Calculated properties

Compound; Space group; Theory; Volume [Å³/atom]
lutetium oxyfluoride (LuOF); R-3m; SevenNet-l3i5 (machine-learned potential); 12.6
Sc3BBi; Pm-3m; PET-OMat-S (machine-learned potential); 20.6